Computed values

At the r²SCAN+SOC level, carbon-site boron (site 3 of 3) in Ta6C3N (R3, no. 146) (site fraction 1/12) shows a mean density of states in a window of roughly ±0.4 eV centred on EF of 0.370 states/eV per atom.
According to PBEsol, Pt6HfSc (P4/mmm, no. 123) has a cell parameter a of 3.970 Å and a lattice parameter c of 7.930 Å.
At the r2SCAN level, a neutral C vacancy (next to 4 Nb and 2 Ti) in Ti5Nb3C2N6 (Pm) (32-atom cell) shows a mean density of states in a window of roughly ±0.4 eV centred on EF of 0.401 states/eV per atom.
At the r2SCAN level, a neutral oxygen interstitial in PbPoMnO6 (P312, no. 149) (27 atoms/cell) shows a total spin magnetic moment of the cell of 11 μ_B and a largest local spin magnetic moment μ_spin of 2.726 μ_B.
According to PBEsol+U, tin-site cobalt in rutile stannic oxide (site fraction 1/8) has a total spin magnetic moment of the cell of 3 μ_B and a largest local spin magnetic moment μ_spin of 2.412 μ_B.
According to HSE06, the (11-20) face of ordered Ba0.5Sr0.5ZnSn (P-3m1, no. 164) (film thickness 6.9 Å) has a mean density of states in a window of roughly ±0.2 eV centred on EF of 0.278 states/eV per atom.
According to v2-sregTM, the (100) face of RuZr4 (I4/m, no. 87) (film thickness 11.7 Å) has a work function of 3.67 eV.
According to r²SCAN+rVV10, Ru substituting for Ta in 1T-TaS2 (P-3m1) (1 in 9) has a cell parameter a of 3.366 Å, a lattice parameter c of 5.963 Å, a mean dopant-site bond length (CN = 6) of 2.437 Å and a volumetric strain based on volume per atom of 0.077 %.
According to HSE06, Ru2CoAl3 (P4/nmm) has a mean density of states in a window of roughly ±0.4 eV centred on EF of 0.352 states/eV per atom.
At the r2SCAN level, CoY2MgO6 (R-3, no. 148) (remark: doubtful: the run may have ended in a false, metastable or unconverged electronic or spin state) shows a computed E_gap of 0.00 eV.
According to HSE06, barium-site strontium in BaSi2 (barium silicide) (R-3m, no. 166) (site fraction 1/8) (remark: doubtful: it includes the strain energy of another functional's geometry) has a substitution energy E_sub of -0.03 eV.
At the PBEsol level, the (10-11) face of CeLi2N2 (P-3m1, no. 164) (film thickness 5.4 Å) shows an electron affinity (EA) of 1.96 eV.
At the LDA level, a free-standing 2D crystal of HfTeSe4 (P2/m, no. 10) (4 layers thick) shows an electron effective mass m* of 0.15 m0.
According to r2SCAN, the (010) face of HfSc5N6 (C2/m, no. 12) (film thickness 4.7 Å) (remark: doubtful) has a work function of 2.63 eV.
At the PBEsol level, the (010) face of LaO2 (Amm2, no. 38) (film thickness 3.7 Å) shows an electron affinity (EA) of 1.18 eV.
At the PET-OMat-S (machine-learned potential) level, Sb4Te3 (R-3m, no. 166) shows a volume per atom of 33.6 Å³ per atom.
At the PET-MAD-S 1.6 (machine-learned potential) level, In3Se2S2 (Imma) shows a volume per atom of 25.8 Å³ per atom.
According to HSE12s, a (110) thin film of Zn2Ba3Ge4 (thickness: approx. 8 Å, indexing: ordered cell, substitution: Mg for outermost Zn) has a computed E_gap of 0.00 eV.
At the HSE06+D3(BJ) level, a free-standing 2D crystal of WSSe (Pmma, no. 51) (4 layers thick) (remark: doubtful) shows an electron effective mass m* of 0.42 m0.
At the PBEsol level, germanium-site nickel in Mn2Ge (P63/mmc, no. 194) (site fraction 1/12) shows a substitution energy E_sub of 0.80 eV.
According to SCAN+rVV10, Bi2PdSrO6 (R3, no. 146) has a computed widest DOS gap near the Fermi level EF of 1.300 eV and a computed highest occupied to lowest unoccupied eigenvalue gap of 1.300 eV.
According to HLE17, the (100) face of Au3InSbBi (P21/m, no. 11) (film thickness 14.8 Å) has a work function of 4.95 eV.
According to PBEsol, the (0001) face of WCa3N3 (P63/m, no. 176) (film thickness 5.0 Å) has a mean density of states in a window of roughly ±0.2 eV centred on EF of 0.663 states/eV per atom.
At the HSE06 level, nitrogen-site oxygen (site 1 of 2) in Zr3CN2 (P-6m2, no. 187) (site fraction 1/12) (remark: doubtful: the average over energy may be far from the value at the Fermi level itself, and can even change the other way) shows a mean density of states in a window of roughly ±0.4 eV centred on EF of 0.213 states/eV per atom.
According to r2SCAN, the (110) face of Rh5Ti4Mg (P4/mmm, no. 123) (film thickness 4.4 Å) has an avg. NN distance rNN of 2.484 Å, a distance between the top and bottom atomic planes of the slab of 2.453 Å and a min. internuclear distance of 2.400 Å.
According to r2SCAN, Ni substituting for Au in Au2Cu (I4/mmm) (1 in 18) (remark: doubtful: the cells may differ in a second way, such as a distortion that only some of them made, so their differences needn't come from the stated change) has a mean density of states in a window of roughly ±0.4 eV centred on EF of 0.290 states/eV per atom.
At the vdW-DF-cx level, Cl substituting for F in CaNiF6 (R-3) (1 in 24) shows a computed widest DOS gap near the Fermi level EF of 1.227 eV and a computed highest occupied to lowest unoccupied eigenvalue gap of 1.227 eV.
According to r²SCAN+rVV10, the (110) surface of Pt3Ni (Pmmm) (6.6 Å film) has a work function of 5.47 eV.
According to LDA, the (100) face of CuNiYSi2 (I-4m2, no. 119) (film thickness 9.8 Å) has a mean density of states in a window of roughly ±0.2 eV centred on EF of 0.592 states/eV per atom.
According to PBEsol, tungsten-site tantalum (6-fold site) in W2Hf (P63/mmc, no. 194) (site fraction 1/24) has a substitution energy E_sub of 0.21 eV.
At the HISS level, the (11-20) face of Sn3In3Au3Pd (P3m1, no. 156) (film thickness 6.7 Å) shows a mean density of states in a window of roughly ±0.2 eV centred on EF of 0.412 states/eV per atom.
According to HSE06, a neutral Al interstitial in SrAl2As2 (R-3m) (35-atom cell) has a computed widest DOS gap near the Fermi level EF of 0.521 eV and a computed highest occupied to lowest unoccupied eigenvalue gap of 0.000 eV.